Computed values

Task: estimate the DFT-r2SCAN result for the anti-phase boundary on the (110) plane in SiC (F-43m) (after shear displacement parallel to the boundary plane, starting from the ideal structure) (remark: not checked against measurements).
Answer: fault energy 2264 mJ/m²

Task: estimate the HISS result for Ruᵢ in monoclinic HfO₂ (P2₁/c) (total magnetic moment 2 μB for q = +2 and 1 μB for q = +1) (remark: the spin is unsure; such values missed their lab check).
Answer: emission width at 0 K (electron capture at charge +2) 0.53 eV

Task: estimate the RPBE result for rock-salt NbC (Fm-3m) (remark: not checked against measurements).
Answer: ballistic conductance per area (across the (001) plane) 0.911 ×10¹⁵ S/m², ballistic conductance per area (across the (110) plane) 1.04 ×10¹⁵ S/m², ballistic conductance per area (across the (111) plane) 1.09 ×10¹⁵ S/m² and ballistic conductance per area (mean over all planes) 1.03 ×10¹⁵ S/m²

Task: estimate the DFT-HSE06 result for Pb(Si) in α-quartz SiO₂ (lowest-energy structure taken separately for each charge) (remark: not checked against measurements).
Answer: change in formation energy at a hydrostatic volume change of -1.5% (charge 0) 46 meV, change in formation energy at a hydrostatic volume change of +1.5% (charge 0) -40 meV, change in formation energy at -2% biaxial strain in the (001) plane (charge 0) 114 meV, change in formation energy at +2% biaxial strain in the (001) plane (charge 0) -108 meV, change in formation energy at -1% strain under uniaxial stress along [100] in the most favourable orientation (charge 0) -8 meV and change in formation energy at +1% strain under uniaxial stress along [100] in the most favourable orientation (charge 0) -45 meV